Calculated properties

compound & space group & case & theory & starting DFT (r2SCAN) gap for G0W0 [eV] \\
\hline
MnAl2O4 spinel & Fd-3m & start: r²SCAN & DFT (r2SCAN) & 3.17 \\
elpasolite Rb2KFeF6 & - & - & DFT (r2SCAN) & 2.81 \\
Cd2CoO4 & Fddd & start: r²SCAN & DFT (r2SCAN) & 0.87 \\
Cu2O3 & No. 167 & start: r²SCAN & DFT (r2SCAN) & 0.67 \\
Li2CrVO4 & R-3m & - & DFT (r2SCAN) & 0.59 \\
AgCoF3 & No. 167 & start: r²SCAN & DFT (r2SCAN) & 0.95 \\
α-Fe2O3 & - & start: r²SCAN & DFT (r2SCAN) & 1.55 \\
PdClF & No. 31 & start: r²SCAN & DFT (r2SCAN) & 0.77 \\